DFT results

Crystal, Space group, System, Method, Remark, Result
amorphous In-Ga-O with In:Ga = 1:2, -, "In atom (bonded to 5 O at 2.07 to 2.28 Å), quenched sample no. 3, free of defects", r2SCAN with semicore states, "such values missed their lab check, which had only other elements; a learned potential made the glass", ¹¹⁵In C_Q 356 MHz
elemental tantalum (Ta), Im3̄m, "random distribution of Nb on the Ta sublattice, 12.0 for every 100 atomic sites of the perfect crystal", GGA-PBEsol, -, minimum interatomic distance r_min for Nb-Nb pairs 2.81 Å; closest Nb···Ta contact 2.80 Å; minimum interatomic distance r_min for Ta-Ta pairs 2.80 Å
h-BN, P63/mmc, "Be on B's site next to Be on B's site, at the measured lattice, charge +1, spin 3/2, about C1 symmetry", r2SCAN on HSE06 geometries, -, combined contribution of all boron atoms to the net spin magnetisation -0.13 electrons; combined contribution of all beryllium atoms to the net spin magnetisation 0.01 electrons; combined contribution of all nitrogen atoms to the net spin magnetisation 3.12 electrons
clean MgO(100) surface, -, "etch step COF2(g) → COF (on 1 Mg and 1 O) + F (on 2 Mg), with the surface's Mg-O parted (COF2 breaking its C-F bond), lateral cell size: 1.41 nm²", HSE06-D3(BJ)//r2SCAN+rVV10, the saddle covers only a later part of the step; the saddle may be that of another motion, "computed band gap of the thin slab at the transition state, including surface states 4.77 eV"
amorphous Ga-Zn-O with Ga:Zn = 1:5, -, "Zn atom (bonded to 4 O; 2.56 Å from the defect) at an O vacancy holding two H (charge +2; as one H on metal and a hydroxyl; the missing O was bonded to 4 Zn; nearest metals Zn at 1.9 Å, Zn at 1.9 Å, Zn at 2.3 Å, Zn at 2.9 Å and Zn at 3.1 Å)", HSE06 on r2SCAN geometries, such values missed their lab check; a learned potential made the glass, electric quadrupole interaction constant C_Q(⁶⁷Zn) 25.3 MHz
zinc-blende SiGe, -, "Sb_Si-Vac_Si, ordered compound, not a random alloy, M_tot(q = 0) = 1 μB, M_tot(q = -1) = 2 μB", DD-r2SCAN + one-dimensional multiphonon theory with HSE06 coupling, "the same atoms are lower as another defect; the spin is unsure; from an extrapolated curve; other routes probably dominate; such values missed their lab check badly, and real capture can be far faster", "hole-capture cross section of the -1 charge state at 300 K, direct multiphonon process 4.5e-18 cm²"
gallium monophosphide (GaP), -, "Ga_P, total magnetic moment 3 μB for q = +1 and 2 μB for q = 0", HISS, the spin is unsure; this method missed its lab check, (+/0) defect level above the top of the valence band 0.62 eV; donor ionization energy (+/0) 1.93 eV
GeSe (amorphous), -, "reaction Ge-Ge + NH3 → Ge-NH2 + H-Ge of one molecule with one Ge-Ge bond, at one 2.5 Å bond picked for a low transition state, with the attacked Ge bonded to 4 Ge, and the leaving Ge to 3 Se and 1 Ge at angles of 92°, 93° and 148° to the bond", transition-state theory on r2SCAN+rVV10, not checked against measurements; a learned potential made the glass; may be several orders of magnitude too high; a higher saddle may lie on the way; no tunnelling or back reaction, "lg k at 25 °C (rate constant k in s⁻¹, reactant molecule already beside the bond) 0.7; log10 per-bond rate (s⁻¹, equilibrated with 1 bar of gas, 25 °C) -17.0"
decomposition of CH₃CH₂I* to CH₃CHI* + H* on the (110) surface of molybdenum precovered with ethylbenzene at 1.7 molecules per square nanometer, -, "1.75 nm² cell, PhEt: ethylbenzene", harmonic transition-state theory on optB88-vdW//rev-vdW-DF2, "the same calculation in rev-vdW-DF2 missed its lab check on clean surfaces' barriers; the barrier may be far too high, as the path may not begin at the reactant's lowest pose; the layer rearranges into a higher form than its reference, and a lower one may exist; the search may have missed a lower arrangement of the layer; the path may rise further; only an estimate, as no saddle converged; further bonds break past the saddle", log₁₀ of the forward rate constant kf (s⁻¹) at 200 °C -4.7; log₁₀ of the forward rate constant kf (s⁻¹) at 300 °C -1.6; log₁₀ of the forward rate constant kf (s⁻¹) at 400 °C 0.6
hafnium diboride (HfB₂), P6/mmm, "bismuth diffusion by exchange with a vacancy, substitutional on the Hf site, paired with V_Hf", optB86b-vdW on r2SCAN geometries, not checked against measurements; may not be converged with the cell's size, binding energy of the solute–vacancy pair (positive values mean binding) 0.47 eV
atomic N on the Si-terminated C49-TiSi2(021) surface, -, "axes a < c < b, 1.2 N atoms/nm², most stable site", rev-vdW-DF2, this method missed its lab check on pure metals; the real surface would probably be partly covered by its own adatoms, N adsorbate formation energy relative to NH₃(g) less 3/2 H₂(g) (negative means exothermic) -0.48 eV
"(NH₂ + H)/AlN(101̄0) (one Al-NH₂ bond per top Al, one N-H bond per top N)", -, "C atom (in C2H8AlN2; bonded to 3 H and C) of the adsorbed product of the step N-AlEt2* + N2H4 → N-AlEt(NHNH2)* + C2H6 (earlier: AlEt3 monomer binds at N-H and loses Et as C2H6), adsorption density 1.08 nm⁻²", HSE06 ΔSCF on r2SCAN+rVV10 geometries, "its lab check passed, but had no case like this; the product may have lower forms", "C 1s core ionization energy (relative to the vacuum level of the surface with no adsorbate, calibrated using one experimental peak) 288.95 eV"